wurtzite AlN (space group P6_3mc, No. 186), Y–vacancy complex (Y_Al–V_N), charge -1, spin 1, about Cs symmetry, nucleus: Al with 4 N at 1.86 to 1.90 Å, 5.32 Å from the atom with the most spin, mean of 2 alike
functional: HSE06 hybrid DFT
remark: the ground state is unsure; the isotropic part lacks core polarization
smallest-magnitude principal component of A(²⁷Al): 14.2 MHz
intermediate-magnitude principal component of A(²⁷Al): 14.4 MHz
aluminum-27 A-tensor principal value with the largest magnitude: 17.3 MHz

sapphire (Al2O3), C–Zr complex (C_Al–Zr_Al), charge -1, spin 1/2, about C1 symmetry, nucleus: Al with 6 O at 1.81 to 1.97 Å, 2.68 Å from the atom with the most spin
functional: HSE06 hybrid DFT
remark: this charge is never the stable one; the isotropic part lacks core polarization
smallest-magnitude principal component of A(²⁷Al): 56.5 MHz
intermediate-magnitude principal component of A(²⁷Al): 56.9 MHz
aluminum-27 A-tensor principal value with the largest magnitude: 65.5 MHz